the reaction Co(CO)4* → Co(CO)3* + CO* on Si-terminated CoSi2(111) precovered with 5.4 Co per nm², 1.12 nm² cell
functional: RPBE//rev-vdW-DF2
remark: an adsorbed state may be short-lived; it may split as it lands; the program warned about an electronic state; no saddle, as the path falls straight to the products; the top lies below the separated reactants or products
energy of the highest point on the proposed path relative to the adsorbed reactant: -0.19 eV

SiH2Br2* → SiH2Br* + Br* on the Sc/Si-terminated ScSi(010) surface (lattice constants c < a < b)
functional: RPBE//rev-vdW-DF2
remark: an adsorbate has partly split; it probably has a faster way to split; no saddle was found on the path
energy of the highest point on the proposed path relative to the adsorbed reactant: 0.00 eV

the reaction Mo((CH3)3CN)2(N(CH3)2)2* → Mo((CH3)3CN)2(N(CH3)2)* + N(CH3)2* on Si-terminated tetragonal MoSi2(112) precovered with 19.4 Mo per nm², 1.65 nm² cell
functional: rev-vdW-DF2
remark: this method missed its lab check on clean surfaces' barriers; an adsorbed state may be short-lived; no saddle, as the path falls straight to the products
energy of the highest point on the proposed path relative to the adsorbed reactant: 0.00 eV

reaction MoH2Cp2* → MoHCp2* + H* on Mo(321) precovered with 10.8 O per nm², supercell area of 1.67 nm²
functional: rev-vdW-DF2
remark: this method missed its lab check on clean surfaces' barriers; an adsorbate's ring lies on the surface, and has nearly left its metal; an adsorbed state may be short-lived; it may split as it lands; no saddle, as the path falls straight to the products; the top lies below the separated reactants or products
energy of the highest point on the proposed path relative to the adsorbed reactant: -0.01 eV

splitting of adsorbed MoOCl4 into adsorbed MoOCl3 and one chlorine adatom on Si-terminated Mo3Si(110) with silicon predeposited at an areal density of 8.9 atoms/nm², supercell area of 1.35 nm²
functional: optB88-vdW//rev-vdW-DF2
remark: the same calculation in rev-vdW-DF2 missed its lab check on clean surfaces' barriers; an adsorbed state may be short-lived; it may split as it lands; no saddle, as the path falls straight to the products; the top lies below the separated reactants or products
energy of the highest point on the proposed path relative to the adsorbed reactant: -0.01 eV